r2SCAN run on intermetallic BaGa4 [I4/mmm, no. 139] finished: square root of the c-axis mean-square displacement (MSD) of Ba at 298 K = 0.105 Å, root mean square atomic displacement (Ba, ⊥ c, 298 K) = 0.089 Å, square root of the c-axis mean-square displacement (MSD) of Ga at 298 K = 0.095 Å, root mean square atomic displacement (Ga, ⊥ c, 298 K) = 0.106 Å
HSE06 run on cesium magnesium iodide (CsMgI3) [P6_3/mmc, no. 194] finished: high-frequency relative permittivity = 3.48, refraction index = 1.87, optical anisotropy Δn = 0.018, reflectance in the transparent region below the gap = 0.091, αel = 21.7 Å³ per formula unit
r2SCAN run on LaTaO4 [C2/c] finished: La-projected ⟨ωph⟩ = 141 cm-1, Ta-projected ⟨ωph⟩ = 181 cm-1, O-projected ⟨ωph⟩ = 431 cm-1
r2SCAN + SOC run on Cu2O3Si [Cmc2_1, no. 36], n-type conduction finished: thermoelectric power at 300 K and a carrier density of 1e+18 cm⁻³ = -466 uV/K, thermoelectric power at 300 K and a carrier density of 1e+19 cm⁻³ = -271 uV/K, thermoelectric power at 300 K and a carrier density of 1e+20 cm⁻³ = -105 uV/K, thermoelectric power at 300 K and a carrier density of 1e+21 cm⁻³ = -26 uV/K
r2SCAN+rVV10 run on ordered Mg0.75Hg0.25Te [P-43m, no. 215] (remark: without LO-TO splitting) finished: ω_max(Γ) = 271 cm-1
r2SCAN + SOC run on 1T-HfSe2 [P-3m1] (remark: The undoped crystal's own electrons and holes change the coefficient by 10 μV/K or more up to 10¹⁸ per cm³ at 600 K and up to 10¹⁹ at 900 K, and the second set's often at heavier doping and lower temperature too. Those values hang on the gap, and on giving electrons and holes the same relaxation time. r2SCAN usually makes a gap too narrow. HSE06 gives these bands a gap of 0.96 eV) finished: carrier concentration n = p in the undoped material at 600 K = 2.2e+17 cm⁻³, carrier concentration n = p in the undoped material at 900 K = 3.5e+18 cm⁻³
r2SCAN run on BaTm2O4 [Pnma], at 300 K finished: median vg (heat carriers, lowest-κ direction) = 2.1 km/s, median relaxation time of heat-carrying phonons along the lowest-κ direction = 27 ps
r2SCAN run on zirconium gallium carbide (Zr10Ga6C) [P-31m, no. 162] finished: phonon energy at 50% accumulation of the 77 K electrical resistivity = 12 meV
r2SCAN run on Cd4ZnO5 [R3m] finished: enthalpy of formation = -1.22 eV atom⁻¹
r2SCAN run on BBaBiO4 [P2_1/m, no. 11], at 300 K finished: κph = 2.4 W/m·K, lattice thermal conductivity κl in the absence of isotopic disorder = 2.5 W/m·K, lattice thermal conductivity of a polycrystal with 100 nm grains = 1.9 W/m·K, phonon thermal diffusivity = 1.2 mm²/s, constant-volume volumetric heat capacity ρc_v = 2.01 MJ/(m³ K), heat-capacity-weighted anharmonic phonon linewidth as a percentage of frequency = 2.6
r2SCAN run on strontium cerium nitride (SrCeN2) [R-3m, no. 166] finished: high-frequency relative permittivity = 8.22, ε0 − ε∞ = 53.1, refraction index = 2.87, optical anisotropy Δn = 0.396, reflectance in the transparent region below the gap = 0.233, αel = 11.6 Å³ per formula unit
PBEsol + SOC run on strontium iridium germanide (SrIr2Ge2) [I4/mmm, no. 139] finished: temperature coefficient of resistance (TCR) at 300 K = 0.35 % per K, volume resistivity at 77 K = 3.4 μΩ·cm, lowest 8 nm nanowire resistivity among the three axes at 300 K = 27 μΩ·cm, current-weighted MFP at 300 K = 12 nm, Drude relaxation time at 300 K = 17 fs, electron thermal conductivity ke at 300 K (WF law) = 38 W/m·K
HSE06 + SOC run on Bi2(SeO3)2(SeO4) [C2/c], holes finished: maximum power factor divided by relaxation time at 300 K = 6.1 ×10¹⁰ W/(m K² s), maximum power factor divided by relaxation time at 600 K = 6.9 ×10¹⁰ W/(m K² s), maximum power factor divided by relaxation time at 900 K = 7.4 ×10¹⁰ W/(m K² s)
r2SCAN+rVV10 run on Ba5Bi2OSe [P4/mmm, no. 123] (remark: has imaginary modes; without LO-TO splitting) finished: ω_max(Γ) = 228 cm-1
r2SCAN run on zirconium copper germanide (ZrCuGe) [Pnma, no. 62] finished: phonon energy at 50% accumulation of the 77 K electrical resistivity = 16 meV
r2SCAN + SOC run on ZnBe2S3 [Fdd2], electrons finished: peak relaxation-time-normalized power factor at 300 K with S at least 100 μV K⁻¹ in absolute value = 7.0 ×10¹⁰ W/(m K² s)
r2SCAN+rVV10 run on silver cadmium gallium selenide (AgCd2GaSe4) [I-42m, no. 121] finished: shortest Ga–Se distance = 2.41 Å, shortest Cd–Se distance = 2.64 Å, shortest Ag–Se distance = 2.65 Å
r2SCAN + SOC run on Al17N3O21 [P1, no. 1], n-type conduction finished: thermoelectric power at 900 K and a carrier density of 1e+18 cm⁻³ = -516 uV/K, thermoelectric power at 900 K and a carrier density of 1e+19 cm⁻³ = -320 uV/K, thermoelectric power at 900 K and a carrier density of 1e+20 cm⁻³ = -142 uV/K
r2SCAN+U run on B2CeCrO6 [R-3, no. 148], at 600 K finished: lattice thermal conductivity κL in the a direction = 4.0 W/m·K, κL,b = 4.0 W/m·K, κL,c = 2.6 W/m·K
HSE06 + SOC run on Na2O6SnTe [P2_1/c, no. 14], mobile holes (h⁺) finished: thermoelectric power at 600 K and a carrier density of 1e+18 cm⁻³ = 837 uV/K, thermoelectric power at 600 K and a carrier density of 1e+19 cm⁻³ = 639 uV/K, thermoelectric power at 600 K and a carrier density of 1e+20 cm⁻³ = 441 uV/K, thermoelectric power at 600 K and a carrier density of 1e+21 cm⁻³ = 244 uV/K
r2SCAN run on SrGe2O5 [P-1], at 300 K finished: lattice thermal conductivity κL in the a direction = 4.3 W/m·K, κL,b = 4.6 W/m·K, κL,c = 5.5 W/m·K
r2SCAN run on Bi2Hf2Ni4Sb2Zr [I-42m, no. 121], at 300 K finished: frequency below which phonons contribute 50% of κL in 100 nm grains = 60 cm-1, frequency below which phonons contribute 90% of κL in 100 nm grains = 139 cm-1
r2SCAN run on cubic LiO2Rh finished: Fröhlich polaron constant α of conduction electrons = 2.18, electron polaron binding energy Ep = 121 meV, electron effective mass including polaronic renormalisation = 1.9 m0, Fröhlich coupling constant α for holes = 4.15, polaron binding energy for holes = 237 meV, m* (hole polaron) = 12 m0
r2SCAN run on NaBaIrH6 [F-43m] finished: Kurtz–Perry effective second-harmonic generation coefficient dKP = 5.18 pm/V, largest nonlinear optical coefficient d with fundamental and second harmonic polarised in the same direction = 7.08 pm/V, refraction index = 1.864, nonlinear optical Miller delta δM = 0.342 pm/V
r2SCAN + SOC run on Al6O12SeSr4 [I-43m, no. 217], n-type conduction finished: thermoelectric power at 600 K and a carrier density of 1e+18 cm⁻³ = -470 uV/K, thermoelectric power at 600 K and a carrier density of 1e+19 cm⁻³ = -276 uV/K, thermoelectric power at 600 K and a carrier density of 1e+20 cm⁻³ = -108 uV/K
r2SCAN+U and HSE06 run on B6CrInO18Sr6 [R-3, no. 148] finished: band center of the strongest IR absorption = 1195 cm-1, integrated intensity of the strongest infrared absorption band = 7711 km/mol, IR intensity summed over all modes = 24127 km/mol, wavenumber of the highest-lying longitudinal polar phonon = 1352 cm-1
r2SCAN run on FLaO3Si [P-62c, no. 190] finished: static dielectric constant κ = 11.6
r2SCAN+rVV10 and r2SCAN run on La3NSe3 [Pnma, no. 62] finished: effective LO phonon energy ħω_LO = 32 meV
r2SCAN+U run on magnesium iron fluoride (Mg2FeF6) [P4_2/mnm, no. 136] finished: square root of the c-axis mean-square displacement (MSD) of Mg at 298 K = 0.074 Å, root mean square atomic displacement (Mg, ⊥ c, 298 K) = 0.081 Å, square root of the c-axis mean-square displacement (MSD) of Fe at 298 K = 0.072 Å, root mean square atomic displacement (Fe, ⊥ c, 298 K) = 0.081 Å, square root of the c-axis mean-square displacement (MSD) of F at 298 K = 0.088 Å, root mean square atomic displacement (F, ⊥ c, 298 K) = 0.103 Å
HSE06 + SOC run on Na2SiO2(OH)2·4H2O [P-1, no. 2], mobile holes (h⁺) (remark: The holes are so heavy that they may hop rather than move in bands, which the calculation assumes) finished: maximum power factor divided by relaxation time at 300 K = 3.2 ×10¹⁰ W/(m K² s), maximum power factor divided by relaxation time at 600 K = 3.1 ×10¹⁰ W/(m K² s), maximum power factor divided by relaxation time at 900 K = 3.6 ×10¹⁰ W/(m K² s)
r2SCAN+U run on MnTi2GeO6 [R3] finished: cv at 298 K = 0.618 kJ/(kg K)
r2SCAN + SOC run on SrCaSi [Pnma] (remark: The undoped crystal's own electrons and holes change the coefficient by 10 μV/K or more up to 10¹⁸ per cm³ at 600 K and up to 10¹⁹ at 900 K, and the second set's often at heavier doping and lower temperature too. Those values, of which some even have their sign reversed, hang on the gap, and on giving electrons and holes the same relaxation time. r2SCAN usually makes a gap too narrow. HSE06 gives these bands a gap of 0.86 eV) finished: S (undoped, 600 K) = -326 uV/K, S (undoped, 900 K) = -262 uV/K